Simulation summary

With r2SCAN, under hydrostatic pressure, we obtain for AlGaRe2Si2 in P4mm a bulk modulus under hydrostatic pressure of 223 GPa.